Relaxed structures from a DFT study of the aqueous equilibrium [Ru(C3H2O4)2(H2O)2]⁻ + C3H2O4²⁻ ⇌ [Ru(C3H2O4)3]³⁻ + 2 H2O; ligand, in any protonation state: malonate

They can include metastable forms and fragments. Learned potentials proposed many of the starting structures.

A dissolved species (9 C, 6 H, 12 O and 1 Ru atoms, charge -3, doublet), relaxed in B3LYP-D4 in a continuum of water:
28
pbc="F F F"
Ru -0.125 -0.061 -0.321
O -0.972 -1.845 -0.811
C -0.872 -2.919 -0.094
O -1.432 -3.974 -0.424
C -0.065 -2.867 1.198
C 1.314 -2.219 1.127
O 1.431 -1.085 0.521
O 2.281 -2.779 1.666
H 0.031 -3.879 1.604
H -0.656 -2.267 1.911
O 0.73 1.735 0.084
C 0.983 2.166 1.28
O 1.502 3.274 1.47
C 0.662 1.27 2.47
C -0.728 0.64 2.504
O -1.169 0.063 1.44
O -1.387 0.676 3.556
H 1.382 0.435 2.436
H 0.83 1.829 3.396
O 0.871 -0.163 -2.121
C 0.652 0.61 -3.127
O 1.198 0.432 -4.228
C -0.274 1.809 -2.934
C -1.646 1.514 -2.341
O -1.713 0.852 -1.233
O -2.664 1.939 -2.909
H 0.235 2.489 -2.231
H -0.398 2.328 -3.89

A dissolved species (9 C, 6 H, 12 O and 1 Ru atoms, charge -3, quartet), relaxed in B3LYP-D4 in a continuum of water:
28
pbc="F F F"
Ru -0.008 0.383 0.278
O -0.33 -1.572 0.806
C 0.539 -2.526 0.927
O 0.184 -3.7 1.105
C 2.022 -2.19 0.841
C 2.493 -1.025 1.72
O 1.931 0.11 1.555
O 3.417 -1.229 2.534
H 2.225 -1.905 -0.205
H 2.6 -3.09 1.073
O -1.094 0.854 1.926
C -1.6 2.026 2.175
O -2.102 2.295 3.269
C -1.607 3.055 1.051
C -0.255 3.344 0.408
O 0.442 2.338 -0.034
O 0.138 4.507 0.284
H -2.043 3.991 1.415
H -2.257 2.652 0.254
O -1.777 0.212 -1.214
C -1.777 -0.507 -2.27
O -2.701 -0.502 -3.109
C -0.591 -1.45 -2.495
C 0.79 -0.814 -2.417
O 1.06 -0.03 -1.425
O 1.631 -1.06 -3.295
H -0.695 -1.958 -3.459
H -0.635 -2.212 -1.698

A dissolved species (9 C, 8 H, 13 O and 1 Ru atoms, charge -3, quartet), relaxed in B3LYP-D4 in a continuum of water:
31
pbc="F F F"
Ru -0.26 -0.23 0.494
O 0.776 1.371 1.773
C 1.869 1.968 1.479
O 2.429 2.784 2.238
C 2.497 1.693 0.111
C 2.658 0.23 -0.283
O 1.654 -0.568 -0.127
O 3.734 -0.164 -0.757
H 1.832 2.154 -0.639
H 3.472 2.188 0.045
O 0.035 -1.662 1.906
C -0.623 -1.74 3.025
O -0.444 -2.67 3.816
C -1.604 -0.623 3.364
C -2.62 -0.281 2.281
O -2.169 0.019 1.095
O -3.824 -0.25 2.539
H -2.13 -0.871 4.291
H -1.002 0.286 3.534
O -0.697 1.151 -0.934
C -0.324 1.337 -2.166
O -0.421 2.452 -2.694
C 0.173 0.152 -2.981
C -1.005 -0.451 -3.778
O -1.196 -0.044 -4.947
O -1.723 -1.315 -3.186
H 0.604 -0.61 -2.326
H 0.931 0.518 -3.684
O -1.046 -2.187 -0.814
H -0.29 -2.78 -0.94
H -1.286 -1.858 -1.736

A dissolved species (9 C, 10 H, 14 O and 1 Ru atoms, charge -3, quartet), relaxed in B3LYP-D4 in a continuum of water:
34
pbc="F F F"
Ru 0.832 0.362 0.254
O -1.299 0.048 -0.57
C -1.611 -0.873 -1.398
O -0.956 -1.939 -1.544
C -2.829 -0.61 -2.265
C -2.485 0.417 -3.37
O -1.487 0.157 -4.097
O -3.222 1.433 -3.478
H -3.144 -1.544 -2.751
H -3.647 -0.227 -1.642
O 1.574 0.452 -1.617
C 1.375 1.443 -2.443
O 1.914 1.474 -3.55
C 0.422 2.549 -2.013
C 0.696 3.167 -0.649
O 0.806 2.366 0.378
O 0.774 4.388 -0.517
H 0.409 3.335 -2.774
H -0.583 2.095 -1.958
O 0.244 0.252 2.191
C 0.816 -0.44 3.13
O 2.047 -0.521 3.269
C -0.119 -1.206 4.029
C -0.444 -2.603 3.45
O -1.175 -3.34 4.149
O 0.044 -2.928 2.325
H 0.334 -1.349 5.02
H -1.069 -0.666 4.153
O 3.252 0.408 1.038
O 0.944 -1.712 0.191
H 0.263 -1.967 -0.518
H 3.708 -0.329 0.603
H 0.637 -2.147 1.049
H 2.98 0.059 1.926

A dissolved species (9 C, 8 H, 13 O and 1 Ru atoms, charge -3, quartet), relaxed in B3LYP-D4 in a continuum of water:
31
pbc="F F F"
Ru -0.254 -0.801 -1.02
O -1.236 0.999 -1.116
C -0.732 2.141 -1.471
O -1.426 3.168 -1.491
C 0.742 2.218 -1.846
C 1.198 1.275 -2.97
O 1.784 1.772 -3.955
O 0.985 0.025 -2.83
H 1.318 1.943 -0.948
H 0.983 3.251 -2.115
O 0.559 -2.661 -0.809
C 1.814 -2.897 -0.574
O 2.25 -4.049 -0.47
C 2.759 -1.707 -0.448
C 2.304 -0.6 0.497
O 1.119 -0.107 0.319
O 3.067 -0.175 1.372
H 2.831 -1.253 -1.451
H 3.752 -2.06 -0.151
O -1.615 -1.49 1.093
C -2.059 -0.779 1.995
O -3.001 -1.212 2.795
C -1.534 0.622 2.243
C -2.255 1.479 3.29
O -3.163 0.911 3.993
O -1.91 2.669 3.41
H -1.502 1.152 1.281
H -0.481 0.522 2.555
O -1.629 -1.515 -2.196
H -1.446 -2.44 -2.429
H -3.22 -0.401 3.445

A dissolved species (9 C, 6 H, 12 O and 1 Ru atoms, charge -3, quartet), relaxed in B3LYP-D4 in a continuum of water:
28
pbc="F F F"
Ru 0.421 0.018 0.218
O -0.047 -0.497 -1.711
C -1.145 -0.967 -2.209
O -1.295 -1.097 -3.432
C -2.272 -1.355 -1.263
C -1.876 -2.231 -0.069
O -0.906 -1.838 0.664
O -2.531 -3.27 0.151
H -3.066 -1.844 -1.837
H -2.676 -0.417 -0.845
O -1.215 1.216 0.513
C -1.635 2.197 -0.222
O -2.731 2.734 -0.012
C -0.759 2.687 -1.368
C 0.705 2.969 -1.011
O 1.393 2.009 -0.524
O 1.165 4.108 -1.235
H -0.755 1.891 -2.13
H -1.217 3.582 -1.803
O 0.893 0.433 2.147
C 1.754 -0.233 2.861
O 2.122 0.164 3.968
C 2.261 -1.561 2.31
C 2.875 -1.507 0.916
O 2.176 -0.971 -0.042
O 3.989 -1.994 0.709
H 2.984 -1.993 3.009
H 1.387 -2.234 2.247

A dissolved species (9 C, 8 H, 13 O and 1 Ru atoms, charge -3, quartet), relaxed in B3LYP-D4 in a continuum of water:
31
pbc="F F F"
Ru -0.53 -0.272 0.053
O 0.353 1.443 0.699
C 1.583 1.814 0.901
O 1.887 3.014 0.912
C 2.641 0.761 1.191
C 2.786 0.585 2.719
O 1.999 -0.235 3.286
O 3.65 1.271 3.312
H 3.594 1.113 0.78
H 2.366 -0.195 0.734
O 0.994 -0.832 -1.183
C 1.554 -0.229 -2.18
O 2.539 -0.708 -2.759
C 0.988 1.111 -2.633
C -0.531 1.181 -2.813
O -1.271 0.777 -1.851
O -0.984 1.656 -3.873
H 1.485 1.412 -3.56
H 1.247 1.848 -1.853
O -1.463 -2.006 -0.449
C -2.747 -2.2 -0.38
O -3.251 -3.297 -0.632
C -3.635 -1.015 -0.017
C -3.242 -0.248 1.24
O -2.024 0.21 1.32
O -4.069 -0.037 2.128
H -3.57 -0.302 -0.858
H -4.672 -1.353 0.073
O 0.38 -1.715 1.858
H 0.923 -2.398 1.437
H 1.023 -1.155 2.396

A dissolved species (9 C, 8 H, 13 O and 1 Ru atoms, charge -3, quartet), relaxed in B3LYP-D4 in a continuum of water:
31
pbc="F F F"
Ru 0.186 0.398 -0.195
O 0.819 -1.754 -0.893
C 1.096 -2.047 -2.104
O 1.553 -3.154 -2.462
C 0.821 -0.99 -3.179
C 1.482 0.364 -2.957
O 1.342 0.945 -1.811
O 2.136 0.887 -3.873
H -0.267 -0.813 -3.179
H 1.115 -1.372 -4.162
O -0.546 2.606 -0.149
C -1.771 2.958 -0.247
O -2.142 4.146 -0.343
C -2.835 1.857 -0.212
C -2.665 0.747 -1.244
O -1.517 0.171 -1.35
O -3.63 0.419 -1.955
H -2.766 1.379 0.78
H -3.832 2.296 -0.319
O -0.889 -0.25 1.427
C -0.619 -0.839 2.541
O -1.354 -0.747 3.533
C 0.637 -1.717 2.626
C 1.636 -1.133 3.612
O 2.3 -0.065 3.227
O 1.816 -1.617 4.724
H 0.329 -2.703 2.996
H 1.105 -1.824 1.641
O 1.794 0.714 0.911
H 2.083 0.248 2.249
H 2.581 0.888 0.37

A dissolved species (9 C, 6 H, 12 O and 1 Ru atoms, charge -3, quartet), relaxed in B3LYP-D4 in a continuum of water:
28
pbc="F F F"
Ru -0.124 0.272 -0.242
O 1.148 1.295 -1.476
C 1.763 2.412 -1.238
O 2.584 2.878 -2.04
C 1.463 3.151 0.06
C -0.022 3.426 0.33
O -0.806 2.422 0.42
O -0.392 4.611 0.472
H 1.827 2.511 0.881
H 2.024 4.091 0.068
O 0.919 -1.713 -0.893
C 1.389 -2.558 -0.06
O 1.938 -3.628 -0.394
C 1.235 -2.252 1.435
C 1.702 -0.875 1.885
O 1.279 0.17 1.244
O 2.469 -0.769 2.853
H 1.75 -3.016 2.027
H 0.156 -2.31 1.656
O -1.449 0.36 -1.777
C -2.458 -0.452 -1.909
O -3.301 -0.298 -2.796
C -2.552 -1.639 -0.956
C -2.511 -1.298 0.528
O -1.527 -0.56 0.958
O -3.369 -1.74 1.295
H -3.46 -2.21 -1.173
H -1.675 -2.28 -1.158

A dissolved species with 12 outer waters (9 C, 30 H, 24 O and 1 Ru atoms, charge -3, doublet), relaxed in B3LYP-D4 in a continuum of water:
64
pbc="F F F"
Ru 0.606 0.23 0.209
O -0.595 -1.399 -0.019
C -0.571 -2.43 0.754
O -1.31 -3.411 0.552
C 0.367 -2.439 1.948
C 1.811 -2.028 1.686
O 2.045 -0.993 0.959
O 2.731 -2.687 2.201
H 0.352 -3.426 2.418
H -0.037 -1.708 2.669
O 1.796 1.856 0.354
C 2.25 2.332 1.466
O 2.987 3.33 1.482
C 1.901 1.641 2.778
C 0.439 1.271 2.977
O -0.176 0.647 2.044
O -0.136 1.557 4.048
H 2.469 0.695 2.792
H 2.247 2.26 3.612
O 1.308 -0.179 -1.685
C 1.065 0.53 -2.733
O 1.395 0.15 -3.868
C 0.396 1.888 -2.55
C -0.901 1.879 -1.758
O -0.899 1.364 -0.577
O -1.928 2.387 -2.245
H 1.107 2.515 -1.989
H 0.222 2.345 -3.528
O -2.482 1.76 -4.914
H -2.251 2.025 -3.997
H -3.266 1.201 -4.807
O 1.472 -2.96 -1.999
H 0.554 -3.241 -1.875
H 1.438 -1.983 -1.898
O 1.091 2.887 6.12
H 0.399 2.971 6.792
H 0.657 2.411 5.372
O -4.098 0.56 -1.859
H -3.473 -0.183 -2.042
H -3.52 1.342 -1.968
O -2.859 -3.948 -1.656
H -2.341 -3.752 -0.838
H -3.777 -4.031 -1.357
O 5.221 -1.508 1.969
H 5.782 -1.993 2.591
H 4.334 -1.937 2.045
O -2.961 1.236 3.669
H -1.99 1.311 3.793
H -3.079 1.083 2.709
O -2.147 -1.339 -2.353
H -2.499 -2.254 -2.283
H -1.571 -1.276 -1.56
O 3.357 4.439 -1.04
H 4.018 5.135 -0.918
H 3.241 4.042 -0.144
O -1.322 -5.713 2.083
H -1.947 -6.29 1.62
H -1.306 -4.885 1.549
O -3.223 0.822 0.863
H -3.796 0.658 0.087
H -2.37 1.059 0.439
O 0.919 1.563 -6.186
H 1.763 1.529 -6.659
H 1.089 1.081 -5.342

A dissolved species with 12 outer waters (9 C, 30 H, 24 O and 1 Ru atoms, charge -3, doublet), relaxed in B3LYP-D4 in a continuum of water:
64
pbc="F F F"
Ru -0.285 0.678 0.049
O -1.292 -1.016 -0.449
C -1.236 -2.122 0.204
O -1.705 -3.172 -0.278
C -0.599 -2.137 1.584
C 0.818 -1.582 1.636
O 1.05 -0.443 1.103
O 1.725 -2.23 2.199
H -0.617 -3.152 1.99
H -1.214 -1.486 2.228
O 0.797 2.344 0.413
C 1.012 2.832 1.593
O 1.686 3.862 1.742
C 0.478 2.108 2.818
C -0.955 1.598 2.779
O -1.403 1.038 1.719
O -1.664 1.711 3.802
H 1.115 1.215 2.947
H 0.616 2.745 3.697
O 0.797 0.279 -1.652
C 0.663 0.901 -2.767
O 1.09 0.426 -3.837
C -0.006 2.266 -2.749
C -1.424 2.281 -2.186
O -1.647 1.744 -1.038
O -2.326 2.842 -2.832
H 0.601 2.913 -2.095
H -0.013 2.691 -3.757
O 2.785 4.784 -0.643
H 2.402 4.456 0.204
H 3.598 5.241 -0.383
O -4.829 2.885 -1.672
H -5.379 3.359 -2.312
H -3.93 2.865 -2.082
O 1.448 -4.852 2.986
H 2.219 -5.003 3.551
H 1.525 -3.907 2.711
O -1.709 -3.035 -3.069
H -1.992 -3.907 -3.381
H -1.75 -3.093 -2.085
O 0.819 -2.4 -4.099
H -0.079 -2.6 -3.748
H 0.904 -1.424 -4.04
O 1.9 -2.259 -1.488
H 1.514 -1.355 -1.487
H 1.713 -2.558 -2.401
O 3.687 1.177 -0.126
H 3.709 0.211 0.057
H 2.749 1.422 -0.07
O 3.879 -1.621 0.341
H 3.313 -1.789 1.122
H 3.314 -1.929 -0.403
O -3.953 0.159 3.791
H -4.192 0.068 4.725
H -3.145 0.725 3.795
O -1.449 -5.657 0.903
H -2.12 -6.195 0.459
H -1.541 -4.763 0.499
O 0.519 1.528 -6.298
H 0.728 1.147 -5.413
H 0.863 0.881 -6.931
O -0.853 2.965 6.115
H -1.135 2.515 5.283
H -1.589 2.829 6.729
